compound, case, functional, remark, length of the new Mo-H bond in the product [Å]
"TiN(111) with a full layer of O in the places of the next N, and H on one O in three, carrying the product of O-H* + MoOF4 → O-MoOF3* + HF", "reaction MoOF3* + H2 → MoHOF2* + HF, surface cell area 0.93 nm²", r2SCAN+rVV10, the reference surface relaxed to a lower form, 1.69
"Si(100)-(2×1), with one H on each dimer atom, carrying the product of Mo(MeCp)(CO)2(NO) → Mo(MeCp)(CO)(NO)* + CO", "reaction MoH(MeCp)(CO)(NO)* + H2 → MoH2(CO)(NO)* + MeCpH, surface cell area 1.18 nm²", r2SCAN+rVV10, -, 1.69
amorphous Al2O3 with 7.2 OH nm⁻² after the reaction O-H* + MoO2Br2 → O-MoO2Br* + HBr, "reaction MoO2Br* + H2 → MoHO2* + HBr, surface cell area 1.11 nm²", r2SCAN+rVV10, one patch of a glass that a learned potential made; the slab has a lower form, 1.72
amorphous TiO2 surface with 4.1 OH groups per nm² after bis(tert-butylimido)bis(dimethylamido)molybdenum reacts with O-H* to form O-Mo(NtBu)2(NMe2)* and release dimethylamine, "reaction Mo(NtBu)2(NMe2)* + H2 → MoH(NtBu)2* + HNMe2 (with further changes of bonds), surface cell area 1.46 nm²", r2SCAN+rVV10, one patch of a glass that a learned potential made; other bonds change too; the precursor's own reaction is doubtful, 1.70